First-principles data

At the PBEsol level, Zn diffusion along the (101̄3)[12̄10] symmetric tilt grain boundary in hcp Ru (remark: the same calculation in r2SCAN missed its lab check) shows a solute segregation energy from the preferred site in bulk ruthenium (negative for binding) of -0.67 eV.